First-principles data

Compound & Case & Theory & Remark & Adsorption energy (negative if bound) [eV] \\
\hline
PH$_{3}$ adsorbed on α-cristobalite SiO$_{2}$(101) with a mixed termination of 2.4 trimethylsiloxy and 2.4 OH nm⁻² & adsorbed as the whole molecule, 0.61 per square nanometre & RPA+rSE@PBEsol//r²SCAN+rVV10 & not checked against measurements; one of several forms of this termination & -0.33 \\
N,N'-diisopropylformamidine adsorbed on hydroxylated α-Al2O3(0001), with 15.3 bridging OH per nm² & adsorbed as the whole molecule, 0.73 per square nanometre & RPBE-D3//r²SCAN+rVV10 & not checked against measurements & -1.08 \\